Calculated properties

Calculations on a Ca-for-Ba substitution (18-fold site) in barium iridium germanide (Ba₃Ir₄Ge₁₆) [Fmmm] (1 out of 6) with r²SCAN+rVV10 yield an electronic density of states near the Fermi level (within about 0.4 eV) of 0.413 states/eV per atom.

With rev-vdW-DF2, we obtain for a neutral Sn vacancy in ZrTaSn2Se8 [P2/m] (36-atom cell) (remark: doubtful: the cell, or its vacuum, may be too small for this result) an electronic density of states near the Fermi level (within about 0.4 eV) of 0.295 states/eV per atom.

Calculations on sodium titanium nickel sulfide (Na₂TiNi₂S₄) [P1̄] with r2SCAN yield an electronic density of states near the Fermi level (within about 0.4 eV) of 0.603 states/eV per atom.

Calculations on a Hf-for-Cr substitution in C15 NbCr₂ (6.25% Hf substitution) with HSE06 yield an electronic density of states near the Fermi level (within about 0.4 eV) of 0.564 states/eV per atom.

Calculations on a neutral vacancy on the Ru sublattice (12-fold site) in yttrium ruthenium arsenide (YRu₆As₄) [P6̄m2] (33-atom host supercell) with HSEsol yield an electronic density of states near the Fermi level (within about 0.4 eV) of 0.378 states/eV per atom.

Calculations on Sr substituting for La (next to 8 Ag and 6 La) in La5Ag3 [P4/mmm] (1 in 20) with r2SCAN yield an electronic density of states near the Fermi level (within about 0.4 eV) of 1.096 states/eV per atom.

Calculations on a Fe-for-Sn substitution in tetragonal stannous oxide (1 out of 16) with rVV10 yield an electronic density of states near the Fermi level (within about 0.4 eV) of 0.046 states/eV per atom, a spin polarisation in the vicinity of the Fermi level of -1.22 %, a net magnetic moment of the simulation cell (spin only) of 4 Bohr magnetons and a max. atomic spin moment m_s of 3.331 Bohr magnetons.

With PBEsol, we obtain for NbCoAl intermetallic [Amm2] an electronic density of states near the Fermi level (within about 0.4 eV) of 0.951 states/eV per atom.

With SOGGA11, we obtain for S substituting for Te in Hf3Te2 [I4/mmm] (10% S) an electronic density of states near the Fermi level (within about 0.4 eV) of 0.535 states/eV per atom.

With HSE06, we obtain for neutral interstitial O in PtCu₆ intermetallic [R3̄] (28-atom host supercell) an electronic density of states near the Fermi level (within about 0.4 eV) of 0.210 states/eV per atom.

With r2SCAN, we obtain for MgCu2O3 [Pmmn] an electronic density of states near the Fermi level (within about 0.4 eV) of 0.369 states/eV per atom.

With LDA, we obtain for Sc₂IrCu intermetallic [Fm3̄m] an electronic density of states near the Fermi level (within about 0.4 eV) of 0.619 states/eV per atom.

With PBEsol, we obtain for a neutral In-on-Sc antisite (next to 2 In and 10 Sc) in Sc₇In intermetallic [Fm3̄m] (32-atom host supercell) an electronic density of states near the Fermi level (within about 0.4 eV) of 1.526 states/eV per atom.

Calculations on Co11Pb5 [Pm-3m] with LDA yield an electronic density of states near the Fermi level (within about 0.4 eV) of 1.386 states/eV per atom, a spin polarisation in the vicinity of the Fermi level of -60.33 %, a highest Gamma-point phonon wavenumber of the calculated cell of 246.7 cm^-1, a max. atomic spin moment m_s of 1.546 Bohr magnetons, a magnetocrystalline anisotropy energy (positive for an easy axis) of 0.000 meV per atom and an E_MCA/V (easy axis positive) of 0.000 MJ/m³.

Calculations on palladium silicide (Pd₄Si) [Fdd2] with r2SCAN yield an electronic density of states near the Fermi level (within about 0.4 eV) of 0.423 states/eV per atom.

Calculations on a Cu-for-Co substitution in cobalt nickel silicide (CoNiSi₄) [Pmmn] (1 out of 4) with WC yield an electronic density of states near the Fermi level (within about 0.4 eV) of 0.206 states/eV per atom.

Calculations on HfCuSn [P63mc] with r2SCAN yield an electronic density of states near the Fermi level (within about 0.4 eV) of 0.340 states/eV per atom.

With r2SCAN, we obtain for a neutral vacancy on the Nb sublattice in zirconium tantalum niobium nitride (Zr₂TaNbN₄) [P3m1] (32-atom host supercell) an electronic density of states near the Fermi level (within about 0.4 eV) of 0.320 states/eV per atom.

With HISS, we obtain for Hf2Pt12AlGa [I4/mmm] an electronic density of states near the Fermi level (within about 0.4 eV) of 0.372 states/eV per atom and a mixing enthalpy with respect to P4/mmm HfPt₆Ga and P4/mmm HfPt₆Al of 0.590 meV per atom.

With PBEsol, we obtain for a Sn-for-Mg substitution in MgAu₃Cu intermetallic [C2/c] (1 out of 6) an electronic density of states near the Fermi level (within about 0.4 eV) of 0.286 states/eV per atom.

With PBEsol+SOC, we obtain for an Au-for-Cu substitution in GdAgCu₄ intermetallic [F4̄3m] (1 out of 16) an electronic density of states near the Fermi level (within about 0.4 eV) of 0.510 states/eV per atom, a net magnetic moment of the simulation cell (spin only) of 28.58 Bohr magnetons, a max. atomic spin moment m_s of 6.782 Bohr magnetons and a largest orbital moment magnitude on any atom of 0.039 Bohr magnetons.

With rev-vdW-DF2, we obtain for yttrium aluminum iodide (YAlI) [C2/m] an electronic density of states near the Fermi level (within about 0.4 eV) of 0.351 states/eV per atom.

With OFR2, we obtain for a W-for-Nb substitution in NbIr intermetallic [P4/mmm] (12.5% W substitution) an electronic density of states near the Fermi level (within about 0.4 eV) of 0.705 states/eV per atom.

With PBEsol, we obtain for Hg substituting for Al (next to 6 Al and 6 Co) in Co2Al5 [P63/mmc] (1 in 20) an electronic density of states near the Fermi level (within about 0.4 eV) of 0.354 states/eV per atom.

Calculations on neutral interstitial N in RuRhAl₁₂ intermetallic [Amm2] (28-atom host supercell) with PBEsol yield an electronic density of states near the Fermi level (within about 0.4 eV) of 0.289 states/eV per atom.

With r²SCAN+D3(BJ), we obtain for a neutral Mo vacancy (next to 3 S and 3 Se) in Ti2Mo2S5Se3 [P3m1] (36-atom cell) an electronic density of states near the Fermi level (within about 0.4 eV) of 0.391 states/eV per atom.

Calculations on Pb substituting for Sb in Y6FeSb2 [P-62m] (1 in 6) with PBEsol yield an electronic density of states near the Fermi level (within about 0.4 eV) of 1.060 states/eV per atom, a spin polarisation in the vicinity of the Fermi level of 4.83 %, a net magnetic moment of the simulation cell (spin only) of 0.733 Bohr magnetons and a max. atomic spin moment m_s of 1.264 Bohr magnetons.

Calculations on LaRu2Ga2B [P4/mmm] with r²SCAN+SOC yield an electronic density of states near the Fermi level (within about 0.4 eV) of 0.318 states/eV per atom.

Calculations on a neutral Si vacancy in Ba5InSi2 [I4/mcm] (32-atom cell) with HSE06 yield an electronic density of states near the Fermi level (within about 0.4 eV) of 0.620 states/eV per atom.

With PBEsol, we obtain for a Sc-for-Zr substitution (14-fold site) in zirconium iron antimonide (Zr₆FeSb₂) [P31m] (1 out of 18) an electronic density of states near the Fermi level (within about 0.4 eV) of 0.953 states/eV per atom.

With PBEsol, we obtain for InTeS [Cmcm] an electronic density of states near the Fermi level (within about 0.4 eV) of 0.215 states/eV per atom.

With PBEsol, we obtain for hafnium zirconium chromium nitride (Hf₂ZrCrN₄) [Pmmm] an electronic density of states near the Fermi level (within about 0.4 eV) of 0.376 states/eV per atom, a spin polarisation in the vicinity of the Fermi level of 7.82 %, a Voigt–Reuss–Hill shear modulus of 156.2 GPa, a modulus of elasticity (Hill average) of 391.6 GPa, a max. atomic spin moment m_s of 2.279 Bohr magnetons and a Poisson's ratio (Voigt–Reuss–Hill average) of 0.254.